Calculated properties

Crystal & Space group & Case & Method & Result \\
\hline
CoPdNi$_{4}$ & Cmmm & biaxially strained by +0.75% in the (001) plane & r²SCAN & unit cell dimension a 3.610 Å; cell length b 10.74 Å; c 3.535 Å; theoretical density 9.696 g/cc; mean nearest-neighbour distance 2.472 Å; shortest Co–neighbor distance in the first coordination shell 2.526 Å \\
ordered MgSnP$_{1.5}$As$_{0.5}$ & C2 & - & GGA-PBEsol & harmonic mean of the directional hole effective masses 0.228 m0; arithmetic mean of the Voigt and Reuss shear moduli 24.66 GPa; Young's modulus (Voigt–Reuss–Hill average) 64.77 GPa; Hill-averaged Poisson ratio 0.313; polycrystalline longitudinal sound velocity 4.950 km/s \\